Simulation summary

Calculations on TlMnSbI6 (space group P312) with HSE yield a magnetic moment of 0.56 Bohr magnetons per atom. Calculations on a film, in (110) orientation, of MgPd2Cu (around 11 angstroms thick, outermost copper swapped out for manganese) with HSE yield a magnetic moment of 0.48 Bohr magnetons per atom. Calculations on the (100) surface of PtNi3 (space group I4/mmm) (3.6 Å film) with PBEsol+SOC yield a magnetic moment of 0.63 Bohr magnetons per atom. Calculations on CuO2Br (space group R-3m) with r²SCAN yield a magnetic moment of 0.29 Bohr magnetons per atom. With OFR2, we obtain for Fe3CoSn4 (space group Im-3m) (remark: not the ground state) a magnetic moment of 0.32 Bohr magnetons per atom. Calculations on Cs2MnSnTe4 (space group Fddd) with r²SCAN yield a magnetic moment of 0.62 Bohr magnetons per atom. Calculations on matlockite-type CeOCl with LDA yield a magnetic moment of 0.33 Bohr magnetons per atom. Calculations on Ba3LaRuZnO8 (space group Amm2) with HLE16 yield a magnetic moment of 0.21 Bohr magnetons per atom. Calculations on the MnCo3Ga2 (010) surface (space group Cmmm) (11.9-Å-thick slab) with GGA-PBEsol yield a magnetic moment of 0.77 Bohr magnetons per atom. With GGA-PBEsol, we obtain for CoPdNi3 (space group Cm) a magnetic moment of 0.78 Bohr magnetons per atom. Calculations on a film, in (10-10) orientation, of Na3Sr3Sb2Bi (~14 Å thick, indexed on the ordered crystal's axes, outermost Sr replaced by Eu) with HISS yield a magnetic moment of 0.78 Bohr magnetons per atom. Calculations on the Fe2CoNi4 (11-20) surface (space group R3m) (6.2-Å-thick slab) with GGA-PBEsol yield a magnetic moment of 1.42 Bohr magnetons per atom. With GGA-PBEsol, we obtain for the MgCoO3 (0001) surface (space group R-3) (9.0-Å-thick slab) a magnetic moment of 0.20 Bohr magnetons per atom. Calculations on the (100) surface of MoIr2Co (space group I4/mmm) (7.6 Å film) with vdW-DF-cx yield a magnetic moment of 0.28 Bohr magnetons per atom. With GGA-PBEsol, we obtain for a film, in (001) orientation, of MnSi2 (around 15 angstroms thick, outermost silicon swapped out for gold) a magnetic moment of 0.38 Bohr magnetons per atom. With BEEF-vdW, we obtain for DyAgSn (space group P63mc) a magnetic moment of 1.58 Bohr magnetons per atom. With HSE, we obtain for a film, in (001) orientation, of Fe4Zn3 (slab thickness ca. 10 Å, Miller indices {100} in the underlying cubic lattice, Hg substitution at the outermost Zn positions) a magnetic moment of 1.61 Bohr magnetons per atom. Calculations on the NpCuPO (100) surface (space group P4/nmm) (3.7-Å-thick slab) with optPBE-vdW yield a magnetic moment of 0.79 Bohr magnetons per atom. With GGA-PBEsol, we obtain for the K2CuVSe4 (100) surface (space group Fddd) (6.9-Å-thick slab) (remark: doubtful: the run may have ended in a false, metastable or unconverged electronic or spin state) a magnetic moment of 0.10 Bohr magnetons per atom. Calculations on rhombohedral DyOF with WC yield a magnetic moment of 1.67 Bohr magnetons per atom. Calculations on the Rb2AgVSe4 (100) surface (space group Fddd) (5.9-Å-thick slab) with r²SCAN yield a magnetic moment of 0.12 Bohr magnetons per atom. Calculations on the (110) surface of MgFeIr2 (space group Fm-3m) (6.4 Å film) with MVS yield a magnetic moment of 1.05 Bohr magnetons per atom. Calculations on Sc3MnCu2Pb3 (space group Amm2) with N12 yield a magnetic moment of 0.41 Bohr magnetons per atom. With LDA, we obtain for the CrRh3 (111) surface (space group Pm-3m) (6.5-Å-thick slab) a magnetic moment of 0.08 Bohr magnetons per atom.